First-principles data

Formula  System  Functional  Remark  Result
parallel bilayer of GaSe-type AlSe on GaSe in AbbA AbbA stacking  stacking listed bottom to top, anions in uppercase, layers strained to a common in-plane lattice constant  HSE06-D3(BJ) on r2SCAN+rVV10 geometries  not checked against measurements  change in electrostatic potential from the bottom vacuum to the top vacuum 7.6 mV
a bilayer of H-MoSTe (Te-Mo-S from the bottom) on MoSe2 in AbA AbA stacking  sites lettered from the bottom, anions in capitals, strained to a common lattice  optB86b-vdW  not checked against measurements  change in electrostatic potential from the bottom vacuum to the top vacuum -1356.6 mV
bilayer of SnSSe (Se-Sn-S from the bottom) on GaSe in AbbA AbC stacking  stacking listed bottom to top, anions in uppercase, layers strained to a common in-plane lattice constant  HSE06-D3(BJ) on r2SCAN+rVV10 geometries  not checked against measurements  change in electrostatic potential from the bottom vacuum to the top vacuum -345.3 mV
bilayer of SnSSe (Se-Sn-S from the bottom) on ZrS<sub>2</sub> in AbC AcB stacking  stacking listed bottom to top, anions in uppercase, layers strained to a common in-plane lattice constant  optB86b-vdW  not checked against measurements  change in electrostatic potential from the bottom vacuum to the top vacuum -238.7 mV; ω<sub>shear</sub> (rigid layers) 17.7 cm-1; rigid-layer breathing mode frequency 35.3 cm-1
bilayer of SnSSe (Se-Sn-S from the bottom) on HfSe<sub>2</sub> in AbC CaB stacking  stacking listed bottom to top, anions in uppercase, layers strained to a common in-plane lattice constant  rev-vdW-DF2  not checked against measurements  change in electrostatic potential from the bottom vacuum to the top vacuum -248.3 mV
bilayer of GaSe-type GaInS2 (S-In-Ga-S from the bottom) on GaSe in AbbA CaaC stacking  stacking listed bottom to top, anions in uppercase, layers strained to a common in-plane lattice constant  rev-vdW-DF2  not checked against measurements  change in electrostatic potential from the bottom vacuum to the top vacuum 236.4 mV; ω<sub>shear</sub> (rigid layers) 14.3 cm-1; rigid-layer breathing mode frequency 26.7 cm-1
HfSSe (S-Hf-Se from the top) on GaSe in the AbbA BaC stacking  stacking listed bottom to top, anions in uppercase, layers strained to a common in-plane lattice constant  rev-vdW-DF2  not checked against measurements  change in electrostatic potential from the bottom vacuum to the top vacuum 33.7 mV; ω<sub>shear</sub> (rigid layers) 11.0 cm-1; rigid-layer breathing mode frequency 26.5 cm-1
a bilayer of GaSe-type Ga2SSe (S-Ga-Ga-Se from the bottom) on ZrS2 midway between AbC AccA and AbC BaaB stacking  sites lettered from the bottom, anions in capitals, strained to a common lattice  optB86b-vdW  not checked against measurements  change in electrostatic potential from the bottom vacuum to the top vacuum 293.7 mV
HfSSe-on-SnS<sub>2</sub> bilayer with the HfSSe layer ordered S-Hf-Se upward, in the intermediate stacking midway between AbC AbC and AbC BcA  stacking listed bottom to top, anions in uppercase, layers strained to a common in-plane lattice constant  rev-vdW-DF2  not checked against measurements  change in electrostatic potential from the bottom vacuum to the top vacuum 32.6 mV